Computed values

[r2SCAN meta-GGA] MgHfPtCu in F4̄3m: mean Bader charge on magnesium atoms = 1.60 e, mean Bader charge on hafnium atoms = 1.69 e, mean Bader charge on platinum atoms = -2.41 e, mean Bader charge on copper atoms = -0.87 e
[r2SCAN+rVV10] NaSnBrCl₂ in P2₁/m: mean Bader charge on sodium atoms = 0.89 e, mean Bader charge on tin atoms = 1.29 e, mean Bader charge on bromine atoms = -0.74 e, mean Bader charge on chlorine atoms = -0.72 e
[r2SCAN+U+rVV10] haydeeite (Cu₃Mg(OH)₆Cl₂): mean Bader charge on copper atoms = 1.22 e, mean Bader charge on magnesium atoms = 1.78 e, mean Bader charge on oxygen atoms = -1.26 e, mean Bader charge on hydrogen atoms = 0.60 e, mean Bader charge on chlorine atoms = -0.74 e
[r2SCAN meta-GGA] FeCu₆Zn₁₂ in R3̄: mean Bader charge on iron atoms = 0.19 e, mean Bader charge on copper atoms = -0.24 e, mean Bader charge on zinc atoms = 0.11 e
[r2SCAN+rVV10] C₁₂H₁₈N₂O₂ in P2₁/c: mean Bader charge on carbon atoms = 0.37 e, mean Bader charge on hydrogen atoms = 0.03 e, mean Bader charge on oxygen atoms = -1.24 e, mean Bader charge on nitrogen atoms = -1.29 e
[r2SCAN meta-GGA] Mg3P2 in P42/nmc: mean Bader charge on magnesium atoms = 1.62 e, mean Bader charge on phosphorus atoms = -2.43 e
[r2SCAN meta-GGA] W₂Mo₁₃ in P1̄: mean Bader charge on tungsten atoms = -0.16 e, mean Bader charge on molybdenum atoms = 0.03 e
[r2SCAN meta-GGA] Sr₂AcAlO₅ in I4/mcm: mean Bader charge on strontium atoms = 1.56 e, mean Bader charge on aluminum atoms = 2.53 e, mean Bader charge on actinium atoms = 2.27 e, mean Bader charge on oxygen atoms = -1.58 e
[r2SCAN meta-GGA] BaHf4N6 in Cmcm: mean Bader charge on barium atoms = 1.40 e, mean Bader charge on hafnium atoms = 2.36 e, mean Bader charge on nitrogen atoms = -1.81 e
[r2SCAN+rVV10] C10H16ClNO in P21: mean Bader charge on carbon atoms = 0.08 e, mean Bader charge on hydrogen atoms = 0.14 e, mean Bader charge on oxygen atoms = -1.19 e, mean Bader charge on nitrogen atoms = -1.11 e, mean Bader charge on chlorine atoms = -0.76 e
[r2SCAN meta-GGA] Ba₅InAl₅ in P6̄m2: mean Bader charge on barium atoms = 1.04 e, mean Bader charge on indium atoms = -1.88 e, mean Bader charge on aluminum atoms = -0.66 e
[r2SCAN+rVV10] BaLa₅Te₈ in I4̄: mean Bader charge on barium atoms = 1.32 e, mean Bader charge on lanthanum atoms = 1.67 e, mean Bader charge on tellurium atoms = -1.21 e
[r2SCAN+rVV10] Ca₃SnTe₄ in Cmmm: mean Bader charge on calcium atoms = 1.47 e, mean Bader charge on tin atoms = 0.80 e, mean Bader charge on tellurium atoms = -1.30 e
[r2SCAN+rVV10] C₁₀H₁₅N₅O₂ in P1̄: mean Bader charge on carbon atoms = 0.45 e, mean Bader charge on hydrogen atoms = 0.07 e, mean Bader charge on oxygen atoms = -1.19 e, mean Bader charge on nitrogen atoms = -0.64 e
[r2SCAN meta-GGA] Mg₄HfIn₇ in P3̄m1: mean Bader charge on magnesium atoms = 1.39 e, mean Bader charge on hafnium atoms = 0.73 e, mean Bader charge on indium atoms = -0.90 e
[r2SCAN meta-GGA] ScZr₂In₃ in Cmmm: mean Bader charge on scandium atoms = 1.27 e, mean Bader charge on zirconium atoms = 0.86 e, mean Bader charge on indium atoms = -0.99 e
[r2SCAN+rVV10] C₂₄H₂₂ClNO₃ in P1: mean Bader charge on carbon atoms = 0.14 e, mean Bader charge on hydrogen atoms = 0.07 e, mean Bader charge on oxygen atoms = -1.19 e, mean Bader charge on nitrogen atoms = -1.10 e, mean Bader charge on chlorine atoms = -0.26 e
[r2SCAN+rVV10] C₂₈H₂₀N₄O₁₀ in P1̄: mean Bader charge on carbon atoms = 0.29 e, mean Bader charge on hydrogen atoms = 0.16 e, mean Bader charge on oxygen atoms = -0.92 e, mean Bader charge on nitrogen atoms = -0.52 e
[r2SCAN+U] Bi₂ZnVO₆ in Cm: mean Bader charge on bismuth atoms = 1.93 e, mean Bader charge on zinc atoms = 1.35 e, mean Bader charge on vanadium atoms = 2.13 e, mean Bader charge on oxygen atoms = -1.22 e
[r2SCAN meta-GGA] MnP-type iron arsenide in Pnma: mean Bader charge on iron atoms = 0.47 e, mean Bader charge on arsenic atoms = -0.47 e
[r2SCAN meta-GGA] Rb₂NaZnF₆ in Fm3̄m: mean Bader charge on rubidium atoms = 0.91 e, mean Bader charge on sodium atoms = 0.90 e, mean Bader charge on zinc atoms = 1.70 e, mean Bader charge on fluorine atoms = -0.74 e
[r2SCAN meta-GGA] Zr₄ON in C2/c: mean Bader charge on zirconium atoms = 0.89 e, mean Bader charge on oxygen atoms = -1.52 e, mean Bader charge on nitrogen atoms = -2.03 e
[r2SCAN+U] SrMg₁₄MnO₁₆ in Pmmm: mean Bader charge on strontium atoms = 1.46 e, mean Bader charge on magnesium atoms = 1.74 e, mean Bader charge on manganese atoms = 1.46 e, mean Bader charge on oxygen atoms = -1.71 e
[r2SCAN meta-GGA] Nb4Cr2Ga3C3 in C2/c: mean Bader charge on niobium atoms = 1.35 e, mean Bader charge on chromium atoms = 0.92 e, mean Bader charge on gallium atoms = -0.63 e, mean Bader charge on carbon atoms = -1.78 e